DFT results

rev-vdW-DF2 gives Co5CuSn2 [Pmm2] a net magnetic moment μ of 0.6 μ_B/atom.
PBEsol predicts that Hf2ZrNbO8 [P-4m2] ((110) in-plane biaxial strain of +1%, no out-of-plane cell relaxation) has a nearest-neighbor distance averaged over all atoms of 2.058 Å, a shortest O–neighbor distance in the first coordination shell of 2.041 Å and a d_max from O to its first coordination shell of 2.628 Å.